DFT results

compound & case & method & remark & result \\
\hline
interstitial oxygen in amorphous indium gallium zinc oxide (In:Ga:Zn = 1:4:1) & at a site where it rests at charge 0 as a peroxide ion, with O bonded to Ga at 1.84 Å, Zn at 2.04 Å, and O bonded to In at 2.22 Å, Ga at 2.28 Å & DFT-HSE06 & a learned potential made the glass; not checked against measurements, and a related check on crystals missed; a single hole may be bound too weakly; one site in one model; includes a lasting rearrangement of the glass; a lower form of another sort isn't counted & U_eff -1.13 eV \\
N on O's site in amorphous InGaZnO4 of low density (4.75 g/cm³) & at an O site originally bonded to Ga at 1.86 Å, Ga at 1.89 Å, In at 2.23 Å & DD-PBE0 & a learned potential made the glass; not checked against measurements, and a related check on crystals missed; a single hole may be bound too weakly; one site in one model; includes a lasting rearrangement of the glass & U_eff -0.45 eV \\
near-interfacial O_i defect in an a-HfO$_2$/a-In$_3$GaZn$_2$O$_8$ stack & 0.9 Å into the amorphous HfO2 from interface 1, bonded to 2 Hf + 1 O at charge +1, bonded to 1 Hf + 1 In + 1 Zn at charge -2 & DFT-r2SCAN & one site in one model; the same calculation in HSE06 missed its lab check & effective electron correlation energy, U_eff, of the defect in charge state +1 1.15 eV; effective electron correlation energy, U_eff, of the defect in charge state 0 0.61 eV; effective electron correlation energy, U_eff, of the defect in charge state -1 -0.36 eV \\
amorphous In$_2$O$_3$ containing one interstitial O$_2$ molecule & at a site beside a void where it rests at charge 0 as a triplet O2 molecule, with O bonded to In at 2.62 Å, In at 2.64 Å, and O bonded to no metal & DFT-HSE06 & a learned potential made the glass; not checked against measurements, and a related check on crystals missed; one site in one model & U_eff 0.46 eV \\
interstitial H near the interfaces of SiO$_2$ on 4H-SiC(0001) and (000-1) & 1.5 Å into the amorphous SiO2 from interface 2, the C face, (000-1), of 4H-SiC against SiO2, bonded to 2 O at charge +1, bonded to 1 O at charge -1 & TASK & one site in one model; includes a wider rearrangement of the stack; the H stays a proton, with its electrons on the stack's own atoms; not converged with the cell's size; its depth differs with its charge; the same calculation in HSE06 missed its lab check & effective electron correlation energy, U_eff, of the defect in charge state 0 -0.76 eV \\
near-interface H_i at the GaN(0001)/pseudomorphic Al$_{0.5}$Ga$_{0.5}$N interface & 2.4 Å into the Al0.5Ga0.5N from interface 1, the Ga face, (0001), of GaN against Al0.5Ga0.5N, bonded to 1 N at charge +1, bonded to 2 Al + 1 Ga at charge -1 & HISS & one site in one model; its depth differs with its charge; the same calculation in HSE06 missed its lab check & effective electron correlation energy, U_eff, of the defect in charge state 0 -1.97 eV \\
interstitial O$_2$ in amorphous InGaZnO_x (In:Ga:Zn = 3:2:1) & void-adjacent site where it sits as triplet O$_2$ in charge state 0, one O not bonded to any metal, the other bonded to In at 2.39 Å & HSE06 (relaxed in HSE06) & a learned potential made the glass; not checked against measurements, and a related check on crystals missed; one site in one model & U_eff 0.27 eV \\
V_O near the a-HfO$_2$/a-InGaZnO$_4$ interface & mixed Hf/In/Zn coordination (1/1/1), 0.7 Å inside a-InGaZnO$_4$ from interface 1 & HISS & one site in one model; a nearby site is lower; a lower state of another sort isn't counted; a lower structure may be missing; the same calculation in HSE06 missed its lab check & effective electron correlation energy, U_eff, of the defect in charge state +1 -0.68 eV \\